Simulation summary

At the r2SCAN meta-GGA level, LaUS2 (R-3m) shows a density of 7.65 g/cm3, a ΔE vs. competing phases of 25 meV atom⁻¹, an energy of cohesion of 5.90 eV per atom and a DOS at E_F of 0.59 per eV per atom.
According to r²SCAN+rVV10, cubic ordered Rb₀.₅K₀.₅I₀.₈₇₅Br₀.₁₂₅ (P4̄3m, #215) has a density of 3.89 g/cm3, a ΔE vs. competing phases of 32 meV atom⁻¹ and an energy of cohesion of 2.87 eV per atom.
According to DFT (PBE), LaAc3 (Pm-3m) has a density of 7.87 g/cm3, an energy of cohesion of 3.81 eV per atom and a DOS at E_F of 2.12 per eV per atom.
At the r2SCAN meta-GGA level, monoclinic Al₂SrGeO₆ (C2/c, #15) shows a density of 4.48 g/cm3, a ΔE vs. competing phases of 66 meV atom⁻¹ and an energy of cohesion of 5.84 eV per atom.
At the r²SCAN+rVV10 level, trigonal Ge₃WN₆ (P3̄1m, #162) (no spin) shows a density of 6.78 g/cm3 and an energy of cohesion of 5.12 eV per atom.
At the r²SCAN+rVV10 level, monoclinic W₂O₃Se₅ (Cc, #9) shows a density of 5.50 g/cm3, a ΔE vs. competing phases of 330 meV atom⁻¹ and an energy of cohesion of 4.67 eV per atom.
According to r2SCAN meta-GGA, CsCu4Se3 (P4/mmm) has a density of 6.14 g/cm3, a ΔE vs. competing phases of 20 meV atom⁻¹, an energy of cohesion of 3.44 eV per atom and a DOS at E_F of 0.45 per eV per atom.
At the r²SCAN+rVV10 level, triclinic NbS₂Cl₂ (P1̄, #2) shows a density of 3.44 g/cm3, a ΔE vs. competing phases of -50 meV atom⁻¹ and an energy of cohesion of 4.39 eV per atom. Experimentally, NbS2Cl2 (monoclinic, C2/m) has a density of 3.45 g/cm³ (X-ray density).
At the r2SCAN meta-GGA level, trigonal BP (P3m1, #156) shows a density of 2.97 g/cm3, a ΔE vs. competing phases of -290 meV atom⁻¹ and an energy of cohesion of 5.27 eV per atom. Experimentally, BP (F-43m) has a cohesive energy of 5.04 eV per atom (heats of formation). Experimentally, BP (sphalerite, F-43m) has a density of 2.97 g/cm³ (theoretical (X-ray) density).
At the r2SCAN meta-GGA level, tetragonal PtPdCaSi₂ (I4mm, #107) shows a density of 7.34 g/cm3, a ΔE vs. competing phases of 136 meV atom⁻¹, an energy of cohesion of 5.02 eV per atom and a DOS at E_F of 0.37 per eV per atom.
At the r2SCAN meta-GGA level, cubic Ir₂ZnS₄ (Fd3̄m, #227) shows a density of 7.69 g/cm3, a ΔE vs. competing phases of 3 meV atom⁻¹ and an energy of cohesion of 4.57 eV per atom.
At the r2SCAN meta-GGA level, orthorhombic Al₄HoPr (Immm, #71) shows a density of 5.22 g/cm3, a ΔE vs. competing phases of 50 meV atom⁻¹ and a DOS at E_F of 0.40 per eV per atom.
According to r2SCAN meta-GGA, monoclinic ordered W₀.₈Mo₀.₂C (C2, #5) has a density of 14.23 g/cm3, a ΔE vs. competing phases of 0 meV atom⁻¹, an energy of cohesion of 7.73 eV per atom and a DOS at E_F of 0.15 per eV per atom.
At the r2SCAN meta-GGA level, tetragonal Rh₂Th₃B₂C₃ (I4/mmm, #139) shows a density of 10.42 g/cm3, a ΔE vs. competing phases of 22 meV atom⁻¹, an energy of cohesion of 7.07 eV per atom and a DOS at E_F of 0.23 per eV per atom.
According to r2SCAN meta-GGA, tetragonal Pd₂Ca₂H (I4/mmm, #139) has a density of 5.50 g/cm3, an energy of cohesion of 3.58 eV per atom and a DOS at E_F of 0.289 per eV per atom.
At the r2SCAN meta-GGA level, orthorhombic NaSiCN₃ (Pca2₁, #29) shows a density of 2.29 g/cm3 and a ΔE vs. competing phases of 22 meV atom⁻¹.
At the r2SCAN meta-GGA level, tetragonal Rh₂BaB₂ (I4/mmm, #139) shows a density of 6.92 g/cm3, a ΔE vs. competing phases of -43 meV atom⁻¹, an energy of cohesion of 5.62 eV per atom and a DOS at E_F of 0.22 per eV per atom.
According to r²SCAN+rVV10, tetragonal CdLiPO₄ (I4̄, #82) has a density of 4.04 g/cm3, a ΔE vs. competing phases of 103 meV atom⁻¹ and an energy of cohesion of 4.74 eV per atom.
According to r2SCAN meta-GGA, cubic Pt₂MgSb (Fm3̄m, #225) has a density of 12.81 g/cm3, a ΔE vs. competing phases of 201 meV atom⁻¹, an energy of cohesion of 4.40 eV per atom and a DOS at E_F of 0.30 per eV per atom.
According to r²SCAN+rVV10, rhombohedral BiCa₂I (R3̄m, #166) has a density of 4.92 g/cm3, a ΔE vs. competing phases of 25 meV atom⁻¹ and an energy of cohesion of 3.46 eV per atom.
At the r2SCAN meta-GGA level, orthorhombic AlMnSi (Fdd2, #43) shows a density of 4.93 g/cm3, a ΔE vs. competing phases of 61 meV atom⁻¹ and an energy of cohesion of 4.09 eV per atom.
According to r2SCAN meta-GGA, rhombohedral PbLiF₃ (R3m, #160) has a density of 7.37 g/cm3, a ΔE vs. competing phases of 12 meV atom⁻¹ and an energy of cohesion of 4.20 eV per atom.
According to r²SCAN+rVV10, tetragonal Pd₃NiTe₄ (I4̄2m, #121) has a density of 8.34 g/cm3, an energy of cohesion of 3.73 eV per atom and a DOS at E_F of 0.612 per eV per atom.
According to r2SCAN meta-GGA, HeCu4Al8 (Pm-3m) (no spin) has a density of 4.07 g/cm3, an energy of cohesion of 3.49 eV per atom and a DOS at E_F of 0.261 per eV per atom.